We ran r2SCAN on Fe4AgAl5 (P4/mmm) and found that its main component V<sub>zz</sub> of the EFG tensor at Ag is -1.54 ×10²¹ V/m² and its quadrupole asymmetry parameter for silver is 0.00.